Within r2SCAN meta-GGA, Al2SiO5 (space group No. 36) is found to have a modulus of elasticity in shear of 41 GPa and an E of 107 GPa. In the lab, Al2SiO5 (sillimanite, Pnma) shows a shear modulus of 91.5 GPa (298 K, Voigt-Reuss-Hill average) and a Young's modulus of 236 GPa (single crystal, isotropic average).
V10Si3O16 (space group No. 166) was studied in r2SCAN+U, where its magnetic moment per atom equals 0.00 μB/atom.